First-principles data

Within HSE06-D3(BJ)//r²SCAN+rVV10, the reaction In(CH3)2* → InCH3* + CH3(g) (desorption of a radical) at a surface As atom on otherwise clean AlAs(110) (1.36 nm² cell) (remark: not checked against measurements) is found to have a desorption reaction energy of 2.39 eV.